First-principles data

According to r2SCAN+rVV10, the ligand transfer F* + AlCl(CH3)2 → Cl* + AlF(CH3)2, which hands Cl to a top In atom (originally bonded to 6 F) on InF3 (01-12) (A = 1.17 nm² per surface cell) (remark: the saddle may be that of another motion) has a Cl-In separation at the saddle point (bond formed in the reaction) of 2.49 Å, an Al-F separation at the saddle point (bond formed in the reaction) of 1.91 Å, an aluminum-chlorine distance in the transition-state geometry, for the bond that breaks of 2.46 Å, a fluorine-indium distance in the transition-state geometry, for the bond that breaks of 2.36 Å and a lower bound on the barrier's imaginary frequency along the reaction coordinate at the transition state of 44 cm^-1.